DFT results

Within SevenNet-l3i5 (machine-learned potential), MgLa2 (Cmcm) (-1% biaxial strain in the (001) plane) is found to have a lowest optical phonon at the zone centre (negative if imaginary) of 21.25 cm⁻¹.
orthorhombic AuGe2PdSr (F222, orthorhombic) was studied in DFT (r2SCAN), where its density of states within about 0.4 eV of the Fermi level equals 0.425 states/eV per atom and its highest zone-centre vibration of the computed cell equals 203.9 cm⁻¹.
monoclinic AsBrSe (P21/m, monoclinic) was studied in AFQMC, where its cohesive energy equals 2.611 eV/atom.
In6Te5S (Cm) was studied in HSE06+D3(BJ), where its volume equals 32.6 Å³ per atom.
orthorhombic GaInTe3 (Cmc21, orthorhombic) (ε_[100] = +1.5%, uniaxial) was studied in PET-MAD-S 1.6+D3(BJ) (machine-learned potential), where its lowest optical phonon at the zone centre (negative if imaginary) equals 25.21 cm⁻¹.
orthorhombic Al2As4BGa (Pmm2, orthorhombic) was studied in hybrid DFT (HSE06), where its calculated smallest direct gap equals 1.507 eV.
NaLaIn2I6 (R3) was studied in DFT-PBEsol, where its calculated band gap equals 2.23 eV.
Within PBEsol on HSE06 bands+SOC, MgZnSe2 (P-4m2) is found to have an electron mobility at 300 K (mean over directions) of 441.3 cm²/(V s), an electron mobility at 300 K (in the basal plane) of 442.6 cm²/(V s), an electron mobility at 300 K (along c) of 438.6 cm²/(V s), a hole mobility at 300 K (mean over directions) of 30.46 cm²/(V s), a hole mobility at 300 K (in the basal plane) of 30.98 cm²/(V s) and a hole mobility at 300 K (along c) of 29.41 cm²/(V s).
rhombohedral MgO2Tl2 (R-3m, rhombohedral) was studied in rev-vdW-DF2, where its hole mass (harmonic mean over directions) equals 0.664 m_e, its shear modulus (Hill average) equals 20.33 GPa, its Young's modulus (Hill average) equals 52.61 GPa, its elastic constant C11 equals 122.3 GPa and its elastic constant C12 equals 44.04 GPa.
Within PET-OMat-S (machine-learned potential), hexagonal Al3Rh (P63/mmc, hexagonal) (remark: without LO-TO splitting) is found to have a highest zone-center phonon frequency of 370 cm⁻¹.
Within r2SCAN+rVV10, trigonal cesium hexabromozirconate (P-3m1, trigonal) is found to have a volume of 34.5 Å³ per atom.
Within DFT-PBEsol, GaIn3As4 (P2/m) (at 1.5 GPa) is found to have a density of states within about 0.2 eV of the Fermi level of 0.396 states/eV per atom.
Within TASK, AgCuF6 (R-3) (+1.2% biaxial strain in the (11-20) plane) is found to have a net magnetic moment of 0.00 μB per atom.
B3PAsSb (Cm) was studied in DFT-PBEsol, where its longitudinal speed of sound in a polycrystal equals 7.606 km/s, its transverse speed of sound in a polycrystal equals 4.838 km/s and its elastic Debye temperature equals 654.5 K.
Within hybrid DFT (HSE06), RuRhGa2 (P4/mmm) (remark: doubtful: it includes the strain energy of another functional's geometry) is found to have a formation energy of -0.75 eV per atom.
monoclinic Cd2Mg2STe3 (Cm, monoclinic) (ε_biax = -3.6% in the (001) plane) was studied in DFT (r2SCAN), where its lowest optical phonon at the zone centre (negative if imaginary) equals 28.20 cm⁻¹, its mean electronic relative permittivity equals 5.819 and its long-wavelength refractive index (mean over directions) equals 2.412.
NbNiSn (P63/mmc) was studied in DFT-PBEsol, where its formation energy equals -0.23 eV per atom.
Rb2Na2HgP2 (R-3m) was studied in DFT (r2SCAN), where its density equals 3.417 g/cm³, its mean distance to the nearest neighbour equals 2.870 Å, its lattice constant a equals 5.276 Å, its lattice constant c equals 28.99 Å and its mean distance from the Na site to its 9 nearest neighbours equals 3.432 Å.
Pb2ZnSnTe4 (P4mm) was studied in hybrid DFT (HSE06), where its volume equals 31.7 Å³ per atom.
Within DFT-PBEsol, orthorhombic Cd2S3Zn (Cmc21, orthorhombic) is found to have a formation energy of -0.69 eV per atom.
orthorhombic BiCuLi2 (Cmcm, orthorhombic) was studied in hybrid DFT (HSE06), where its shear modulus (Hill average) equals 19.76 GPa, its Young's modulus (Hill average) equals 48.93 GPa, its Poisson's ratio (Hill average) equals 0.238, its longitudinal speed of sound in a polycrystal equals 3.113 km/s, its transverse speed of sound in a polycrystal equals 1.825 km/s and its elastic Debye temperature equals 221.7 K.
Within DFT-PBEsol, rhombohedral Ga2In2PSb3 (R3m, rhombohedral) (remark: without LO-TO splitting) is found to have a highest zone-center phonon frequency of 328 cm⁻¹.
tetragonal CaPt2Ti2 (I4/mmm, tetragonal) was studied in hybrid DFT (HSE06) (remark: without LO-TO splitting), where its highest zone-center phonon frequency equals 305 cm⁻¹.
Within DFT (r2SCAN), Ti2VSi2 (P4/mbm) (+0.5% uniaxial strain along [110]) is found to have a density of states within about 0.2 eV of the Fermi level of 0.496 states/eV per atom, an energy relative to the unstrained cell of 0.343 meV/atom and a uniaxial stress, positive in tension of 1.395 GPa.
Within PET-MAD-S 1.6 (machine-learned potential), orthorhombic Al2Ba2GeSiZn4 (Amm2, orthorhombic) is found to have a lowest optical phonon at the zone centre (negative if imaginary) of 41.42 cm⁻¹.
Within optB88-vdW, tetragonal Al2NiPt (P4/mmm, tetragonal) (fixed RuPtAl2 cell) is found to have a lowest optical phonon at the zone centre (negative if imaginary) of 76.64 cm⁻¹.
monoclinic ClF6I2Rb3 (C2/m, monoclinic) was studied in hybrid DFT (HSE06) (remark: doubtful: it includes the strain energy of another functional's geometry), where its energy of mixing from RbClF2 and RbIF2 in the R-3m structure equals 3.084 meV/atom.
Within DSH, rock-salt SrSe (Fm-3m) is found to have a calculated band gap of 3.72 eV. Experiment gives it an optical gap of 3.73 eV (NaCl type, 300 K, absorption edge).
trigonal Ag2BaMgO8V2 (P-3, trigonal) was studied in hybrid DFT (HSE06), where its volume equals 13.7 Å³ per atom.
Within DFT (r2SCAN), rhombohedral CuS2Sc (R-3m, rhombohedral) (remark: without LO-TO splitting) is found to have a highest zone-center phonon frequency of 437 cm⁻¹.
orthorhombic CoO6Pt3 (Cmmm, orthorhombic) (at a pressure of 8 GPa) was studied in DFT (r2SCAN) (remark: not the ground state), where its net magnetic moment equals 0.30 μB per atom.
rhombohedral MoSTe (R3m, rhombohedral) was studied in PBEsol+DMFT, where its largest lasting moment of a d shell in the paramagnet equals 0.067 μB and its largest instantaneous moment of a d shell equals 1.765 μB.